compound & space group & functional & E_form [eV per atom] \\
\hline
CaZrGa & P4/nmm & PBEsol & -0.32 \\
BaLa2Zn3 & P4/mmm & r2SCAN & -0.27 \\